Calculated properties

h-BN [P63/mmc], N on B's site, at the measured lattice, charge -1, spin 1/2, about Cs symmetry, nucleus: B with 3 N at 1.38 to 1.48 Å, 2.84 Å from the atom with the most spin, mean of 2 alike; r²SCAN on HSE06 geometries (remark: a lower, rearranged state exists); quadrupole coupling eQVzz/h of ¹¹B 3.65 MHz; net spin on the atom (in its Voronoi cell) 0.017 electrons